DFT-r2SCAN run on Ni3Ir in P63/mmc finished: asymmetry parameter of the electric field gradient at Ni = 0.28, Ir-site V_zz = 1.04 ×10²¹ V/m², asymmetry parameter of the electric field gradient at Ir = 0.00
DFT-r2SCAN run on Al3AuPdNiHf3 in P-6, hexagonal finished: asymmetry parameter of the electric field gradient at Hf = 0.83
DFT-r2SCAN run on IrNiW2 in Pmmm, orthorhombic finished: asymmetry parameter of the electric field gradient at W = 0.50
DFT-r2SCAN run on Ir2Y3La2 in C2/m, monoclinic finished: asymmetry parameter of the electric field gradient at La = 0.45, Ir-site V_zz = -23.7 ×10²¹ V/m², asymmetry parameter of the electric field gradient at Ir = 0.80
DFT-r2SCAN run on IrRu2ScC in P4/mmm, tetragonal finished: asymmetry parameter of the electric field gradient at Ru = 0.32
DFT-r2SCAN run on GaPt4Ba2Sb3 in P-4m2, tetragonal finished: asymmetry parameter of the electric field gradient at Ba = 0.26
r²SCAN+rVV10 run on MgLa2N in R3m, rhombohedral finished: asymmetry parameter of the electric field gradient at Mg = 0.00, asymmetry parameter of the electric field gradient at N = 0.00
DFT-r2SCAN run on Pt4MoV in Pmmm, orthorhombic finished: asymmetry parameter of the electric field gradient at Mo = 0.31
DFT-r2SCAN run on Cu2Pt3Pd in Fddd, orthorhombic finished: asymmetry parameter of the electric field gradient at Pd = 0.69
DFT-r2SCAN run on IrPd2Te2 in Ibam, orthorhombic finished: asymmetry parameter of the electric field gradient at Pd = 0.42, Ir-site V_zz = 6.30 ×10²¹ V/m², asymmetry parameter of the electric field gradient at Ir = 0.86
DFT-r2SCAN run on Ir5Y3B2 in P4/mbm, tetragonal finished: asymmetry parameter of the electric field gradient at B = 0.27, frequency of the uppermost B NQR line = 0.143 MHz
DFT-r2SCAN run on Ir5Ru2Co2 in P-1, triclinic finished: asymmetry parameter of the electric field gradient at Ru = 0.05